Computed values

We ran harmonic transition-state theory on optB88-vdW//rev-vdW-DF2 on the splitting of CH3CH* into CH3* and CH* on the silicon-terminated (021) face of ZrSi2 (c the shortest axis, b the longest) (remark: the same calculation in rev-vdW-DF2 missed its lab check on barriers) and found that its base-10 logarithm of the forward reaction rate constant in s⁻¹ at 200 °C is -6.5, its base-10 logarithm of the forward reaction rate constant in s⁻¹ at 300 °C is -3.1, its base-10 logarithm of the forward reaction rate constant in s⁻¹ at 400 °C is -0.7 and its common logarithm of the rate constant of the back reaction in s⁻¹ per site, at 300 °C and unit coverages is -10.5. We ran harmonic transition-state theory on rev-vdW-DF2 on Al(CH3)F(ads) → AlF(ads) + CH3(ads) on mixed-terminated (Al/Rh) RhAl(110) (remark: this method missed its lab check on barriers) and found that its base-10 logarithm of the forward reaction rate constant in s⁻¹ at 200 °C is 5.2, its base-10 logarithm of the forward reaction rate constant in s⁻¹ at 300 °C is 6.5, its base-10 logarithm of the forward reaction rate constant in s⁻¹ at 400 °C is 7.4 and its common logarithm of the rate constant of the back reaction in s⁻¹ per site, at 300 °C and unit coverages is 8.2. When the elementary step NH3* + F* ⟶ NH2* + HF* on Ni-terminated δ-phase Ni2Si(100) (axes b < a < c) is calculated with harmonic transition-state theory on rev-vdW-DF2 (remark: this method missed its lab check on barriers), the base-10 logarithm of the per-site forward rate constant in s⁻¹ at 200 °C and unit coverages is 1.2, the base-10 logarithm of the per-site forward rate constant in s⁻¹ at 300 °C and unit coverages is 3.2, the base-10 logarithm of the per-site forward rate constant in s⁻¹ at 400 °C and unit coverages is 4.7 and the common logarithm of the rate constant of the back reaction in s⁻¹ per site, at 300 °C and unit coverages is 11.4. We ran harmonic transition-state theory on optB88-vdW//rev-vdW-DF2 on the reaction Ru(C2H5)Cp(CO)2* → RuCp(CO)2* + C2H5* on Ru(0001) precovered with 7.5 NH per nm² (1.59 nm² cell) (remark: the same calculation in rev-vdW-DF2 missed its lab check on clean surfaces' barriers; may be too fast, as any rise to the separated fragments isn't counted) and found that its base-10 logarithm of the forward reaction rate constant in s⁻¹ at 200 °C is 3.0, its base-10 logarithm of the forward reaction rate constant in s⁻¹ at 300 °C is 4.7, its base-10 logarithm of the forward reaction rate constant in s⁻¹ at 400 °C is 5.9 and its log10 of the reactive sticking probability at 300 °C, assuming no blocking by the layer is -0.1. When the reaction SiH2Cl* → SiH2* + Cl* on Cu(111) is calculated with harmonic transition-state theory on optB88-vdW//rev-vdW-DF2 (remark: the same calculation in rev-vdW-DF2 missed its lab check on barriers), the base-10 logarithm of the forward reaction rate constant in s⁻¹ at 200 °C is 8.9, the base-10 logarithm of the forward reaction rate constant in s⁻¹ at 300 °C is 9.5, the base-10 logarithm of the forward reaction rate constant in s⁻¹ at 400 °C is 10.0 and the common logarithm of the rate constant of the back reaction in s⁻¹ per site, at 300 °C and unit coverages is 10.4. We ran harmonic transition-state theory on r2SCAN+rVV10//rev-vdW-DF2 on H2* → 2 H* on Co/Si-terminated CoSi(100) (remark: the same calculation in rev-vdW-DF2 missed its lab check on barriers; the slab's lower magnetic state isn't used) and found that its base-10 logarithm of the forward reaction rate constant in s⁻¹ at 200 °C is 9.6, its base-10 logarithm of the forward reaction rate constant in s⁻¹ at 300 °C is 10.3, its base-10 logarithm of the forward reaction rate constant in s⁻¹ at 400 °C is 10.7, its common logarithm of the rate constant of the back reaction in s⁻¹ per site, at 300 °C and unit coverages is 12.5 and its log10 γ at 300 °C, γ = reaction probability per gas-surface collision is 0.0. When the reaction Ti(CH3CH(CH3)O)2(NH2)* → Ti(CH3CH(CH3)OH)(CH3CH(CH3)O)(NH)* on N/Ti-terminated TiN(100) is calculated with harmonic transition-state theory on rev-vdW-DF2 (remark: this method missed its lab check on barriers), the base-10 logarithm of the forward reaction rate constant in s⁻¹ at 200 °C is -4.5, the base-10 logarithm of the forward reaction rate constant in s⁻¹ at 300 °C is -1.4, the base-10 logarithm of the forward reaction rate constant in s⁻¹ at 400 °C is 0.8 and the log₁₀ of the backward rate constant kb (s⁻¹) at 300 °C is 12.6. When the splitting of cyclo[CH2CH2CH2CH2CH2CH2CH2CH2] into cyclo[CH2CH2CH2CH2CH2CH2CH2CH] and atomic hydrogen on silicon-terminated IrSi(011) (all species adsorbed, axes b < a < c) is calculated with harmonic transition-state theory on rev-vdW-DF2 (remark: this method missed its lab check on barriers), the base-10 logarithm of the forward reaction rate constant in s⁻¹ at 200 °C is 2.5, the base-10 logarithm of the forward reaction rate constant in s⁻¹ at 300 °C is 4.2, the base-10 logarithm of the forward reaction rate constant in s⁻¹ at 400 °C is 5.4, the common logarithm of the rate constant of the back reaction in s⁻¹ per site, at 300 °C and unit coverages is 1.2 and the log10 γ at 300 °C, γ = reaction probability per gas-surface collision is -6.8. We ran harmonic transition-state theory on r2SCAN+rVV10//rev-vdW-DF2 on the elementary step MoO(OH)F2* + * → MoO2F2* + H* on Mo(110) (remark: the same calculation in rev-vdW-DF2 missed its lab check on barriers) and found that its base-10 logarithm of the forward reaction rate constant in s⁻¹ at 200 °C is 6.7, its base-10 logarithm of the forward reaction rate constant in s⁻¹ at 300 °C is 7.8, its base-10 logarithm of the forward reaction rate constant in s⁻¹ at 400 °C is 8.7 and its common logarithm of the rate constant of the back reaction in s⁻¹ per site, at 300 °C and unit coverages is -2.6. When Br atom transfer from adsorbed SiBr2I2 to the Si-terminated (112) surface of tetragonal MoSi2, leaving SiBrI2* is calculated with harmonic transition-state theory on r2SCAN+rVV10//rev-vdW-DF2 (remark: the same calculation in rev-vdW-DF2 missed its lab check on barriers; an adsorbate has partly split; the barrier may be far too high, as the path may not begin at the reactant's lowest pose; the saddle is mainly another motion than the bond's breaking), the base-10 logarithm of the forward reaction rate constant in s⁻¹ at 200 °C is -2.8, the base-10 logarithm of the forward reaction rate constant in s⁻¹ at 300 °C is -0.2 and the base-10 logarithm of the forward reaction rate constant in s⁻¹ at 400 °C is 1.7. We ran harmonic transition-state theory on rev-vdW-DF2 on the reaction Ta(N(CH3)2)3(NH2)* → Ta(N(CH3)2)2(NH2)* + N(CH3)2* on N-terminated ε-TaN(10-11) (remark: this method missed its lab check on barriers) and found that its base-10 logarithm of the forward reaction rate constant in s⁻¹ at 200 °C is 8.1, its base-10 logarithm of the forward reaction rate constant in s⁻¹ at 300 °C is 9.2, its base-10 logarithm of the forward reaction rate constant in s⁻¹ at 400 °C is 9.9 and its common logarithm of the rate constant of the back reaction in s⁻¹ per site, at 300 °C and unit coverages is 1.7. We ran harmonic transition-state theory on optB88-vdW//rev-vdW-DF2 on surface decomposition of SiH2F* to SiH2* + F* on the Si termination of NiSi2(111) (remark: the same calculation in rev-vdW-DF2 missed its lab check on barriers) and found that its base-10 logarithm of the forward reaction rate constant in s⁻¹ at 200 °C is 3.0, its base-10 logarithm of the forward reaction rate constant in s⁻¹ at 300 °C is 4.6, its base-10 logarithm of the forward reaction rate constant in s⁻¹ at 400 °C is 5.7 and its common logarithm of the rate constant of the back reaction in s⁻¹ per site, at 300 °C and unit coverages is 4.5.